Calculated properties

Zr3In (I4/mmm) was studied in r²SCAN, where its volumetric mass density equals 7.16 g/cm^3, its decomposition energy (negative if stable) equals 23 meV atom⁻¹, its atomization energy per atom equals 5.14 eV atom⁻¹ and its electronic density of states at the Fermi level N(EF) equals 0.85 per eV per atom.
Within GGA-PBEsol, ThNbB₄ (P6/mmm, no. 191) is found to have a volumetric mass density of 9.38 g/cm^3 and an electronic density of states at the Fermi level N(EF) of 0.45 per eV per atom.
Within r²SCAN, Hg₂AuSbF₆ (R3̄, no. 148) is found to have a volumetric mass density of 8.80 g/cm^3, a decomposition energy (negative if stable) of 49 meV atom⁻¹, an atomization energy per atom of 2.99 eV atom⁻¹ and an electronic density of states at the Fermi level N(EF) of 0.07 per eV per atom.
Within r²SCAN, BeAs (I4̄m2, no. 119) is found to have a volumetric mass density of 4.27 g/cm^3, a decomposition energy (negative if stable) of 10 meV atom⁻¹ and an atomization energy per atom of 3.52 eV atom⁻¹.
Li₄TcRhSi₂ (R3m, no. 160) was studied in r²SCAN, where its volumetric mass density equals 4.46 g/cm^3, its atomization energy per atom equals 3.86 eV atom⁻¹ and its electronic density of states at the Fermi level N(EF) equals 0.344 per eV per atom.
Within r²SCAN, ScHf₂S₄ (Amm2, no. 38) is found to have a volumetric mass density of 6.58 g/cm^3, a decomposition energy (negative if stable) of 88 meV atom⁻¹, an atomization energy per atom of 5.90 eV atom⁻¹ and an electronic density of states at the Fermi level N(EF) of 0.38 per eV per atom.
Within rev-vdW-DF2, Y2Se3Br (C2/m) is found to have a volumetric mass density of 4.84 g/cm^3 and a decomposition energy (negative if stable) of 33 meV atom⁻¹.
NdPtSb (P6₃mc, no. 186) was studied in r2SCAN+rVV10, where its volumetric mass density equals 10.63 g/cm^3, its decomposition energy (negative if stable) equals 26 meV atom⁻¹ and its electronic density of states at the Fermi level N(EF) equals 0.24 per eV per atom.
NdVO4 (P21/c) was studied in r²SCAN, where its volumetric mass density equals 5.37 g/cm^3.
Sc₂RuPt (Fm3̄m, no. 225) was studied in r²SCAN, where its volumetric mass density equals 9.52 g/cm^3, its decomposition energy (negative if stable) equals 15 meV atom⁻¹ and its electronic density of states at the Fermi level N(EF) equals 0.23 per eV per atom.
CoPdTe₄ (C2/m, no. 12) was studied in r2SCAN+rVV10, where its volumetric mass density equals 7.94 g/cm^3, its decomposition energy (negative if stable) equals 8 meV atom⁻¹, its atomization energy per atom equals 3.50 eV atom⁻¹ and its electronic density of states at the Fermi level N(EF) equals 0.31 per eV per atom.
ScGaHfS₅ (P3̄m1, no. 164) was studied in r2SCAN+rVV10, where its volumetric mass density equals 4.30 g/cm^3 and its atomization energy per atom equals 5.26 eV atom⁻¹.
Within r²SCAN, Li₂CdPd₂O₄ (C2/m, no. 12) is found to have a volumetric mass density of 6.51 g/cm^3, a decomposition energy (negative if stable) of 75 meV atom⁻¹ and an atomization energy per atom of 3.82 eV atom⁻¹.
BaTaN₂ (P4/nmm, no. 129) was studied in r²SCAN, where its volumetric mass density equals 8.34 g/cm^3, its decomposition energy (negative if stable) equals 152 meV atom⁻¹, its atomization energy per atom equals 6.05 eV atom⁻¹ and its electronic density of states at the Fermi level N(EF) equals 0.46 per eV per atom.
K₂Hg₂I (P6₃/mmc, no. 194) was studied in r2SCAN+rVV10, where its volumetric mass density equals 5.46 g/cm^3, its decomposition energy (negative if stable) equals 93 meV atom⁻¹, its atomization energy per atom equals 1.71 eV atom⁻¹ and its electronic density of states at the Fermi level N(EF) equals 0.36 per eV per atom.
Within r²SCAN, TiNbP₄ (Cm, no. 8) is found to have a volumetric mass density of 4.65 g/cm^3, a decomposition energy (negative if stable) of 97 meV atom⁻¹, an atomization energy per atom of 4.84 eV atom⁻¹ and an electronic density of states at the Fermi level N(EF) of 0.40 per eV per atom.
Zr3Fe (C2/m) was studied in r²SCAN, where its volumetric mass density equals 6.77 g/cm^3, its decomposition energy (negative if stable) equals 77 meV atom⁻¹, its atomization energy per atom equals 5.43 eV atom⁻¹ and its electronic density of states at the Fermi level N(EF) equals 0.96 per eV per atom.
silver(I) nitrate phase II was studied in r2SCAN+rVV10, where its volumetric mass density equals 4.69 g/cm^3, its decomposition energy (negative if stable) equals 10 meV atom⁻¹ and its atomization energy per atom equals 3.63 eV atom⁻¹. Experiment gives AgNO3 (Pbca) a density of 4.35 g/cm³ (orthorhombic).
AgAlSe2 (P-4m2) was studied in r²SCAN, where its volumetric mass density equals 4.94 g/cm^3, its decomposition energy (negative if stable) equals 37 meV atom⁻¹ and its atomization energy per atom equals 3.58 eV atom⁻¹. Measurements on AgAlSe2 (chalcopyrite, I-42d) find a density of 5.07 g/cm³ (X-ray).
V₃Ga₂Al₇ (I4/mmm, no. 139) was studied in r²SCAN, where its volumetric mass density equals 4.63 g/cm^3, its decomposition energy (negative if stable) equals 14 meV atom⁻¹, its atomization energy per atom equals 4.04 eV atom⁻¹ and its electronic density of states at the Fermi level N(EF) equals 0.19 per eV per atom.
HgTi₂Si₂N₅ (P6̄m2, no. 187) was studied in r2SCAN+rVV10, where its volumetric mass density equals 6.02 g/cm^3, its atomization energy per atom equals 5.73 eV atom⁻¹ and its electronic density of states at the Fermi level N(EF) equals 0.196 per eV per atom.
Pb₃Zn₄S₄ (P3m1, no. 156) was studied in GGA-PBEsol, where its volumetric mass density equals 6.63 g/cm^3 and its electronic density of states at the Fermi level N(EF) equals 0.17 per eV per atom.
BaAgP₃O₉ (P2₁2₁2₁, no. 19) was studied in r2SCAN+rVV10, where its volumetric mass density equals 4.07 g/cm^3, its decomposition energy (negative if stable) equals 6 meV atom⁻¹ and its atomization energy per atom equals 5.38 eV atom⁻¹.
Within r²SCAN, tetragonal silver tantalate is found to have a volumetric mass density of 9.21 g/cm^3, a decomposition energy (negative if stable) of 2 meV atom⁻¹ and an atomization energy per atom of 6.10 eV atom⁻¹. In the lab, AgTaO3 (perovskite type) shows a density of 9.244 g/cm³ (X-ray cell volume).
BeCN₂ (I4̄m2, no. 119) was studied in r²SCAN, where its volumetric mass density equals 2.15 g/cm^3, its decomposition energy (negative if stable) equals 57 meV atom⁻¹ and its atomization energy per atom equals 5.79 eV atom⁻¹.
InAlS₂ (I4/mcm, no. 140) was studied in r2SCAN+rVV10, where its volumetric mass density equals 3.83 g/cm^3, its atomization energy per atom equals 4.15 eV atom⁻¹ and its electronic density of states at the Fermi level N(EF) equals 0.014 per eV per atom.
CsCd₄Sb₃ (P4/mmm, no. 123) was studied in r²SCAN, where its volumetric mass density equals 6.00 g/cm^3, its decomposition energy (negative if stable) equals -6 meV atom⁻¹, its atomization energy per atom equals 1.87 eV atom⁻¹ and its electronic density of states at the Fermi level N(EF) equals 0.07 per eV per atom.
Within r2SCAN+rVV10, HfZrSiI₂ (P3m1, no. 156) is found to have a volumetric mass density of 6.80 g/cm^3, a decomposition energy (negative if stable) of 109 meV atom⁻¹, an atomization energy per atom of 5.01 eV atom⁻¹ and an electronic density of states at the Fermi level N(EF) of 0.33 per eV per atom.
Within GGA-PBE, MgCl₂ (magnesium dichloride) (R3̄m, no. 166) is found to have a volumetric mass density of 1.99 g/cm^3, a decomposition energy (negative if stable) of -1907 meV atom⁻¹ and an atomization energy per atom of 3.36 eV atom⁻¹. In the lab, MgCl2 (chloromagnesite, R-3m) shows a density of 2.325 g/cm³.
MoIrB (P6̄2m, no. 189) was studied in GGA-PBE, where its volumetric mass density equals 13.65 g/cm^3, its decomposition energy (negative if stable) equals 214 meV atom⁻¹, its atomization energy per atom equals 6.84 eV atom⁻¹ and its electronic density of states at the Fermi level N(EF) equals 1.00 per eV per atom.
Within r²SCAN, RbVTeO₆ (P2₁, no. 4) is found to have a volumetric mass density of 4.75 g/cm^3, a decomposition energy (negative if stable) of 10 meV atom⁻¹ and an atomization energy per atom of 4.62 eV atom⁻¹.
Pd₂Pb₃ (P6₃/mmc, no. 194) was studied in r²SCAN, where its volumetric mass density equals 11.51 g/cm^3, its decomposition energy (negative if stable) equals 11 meV atom⁻¹, its atomization energy per atom equals 3.57 eV atom⁻¹ and its electronic density of states at the Fermi level N(EF) equals 0.36 per eV per atom.